DFT results

Q: What does DFT (PBEsol) give for NaZnSb (P-6m2)?
A: The elastic stiffness constant C44 is 1.42 GPa and the Voigt-Reuss-Hill Poisson ratio ν_VRH is 0.330.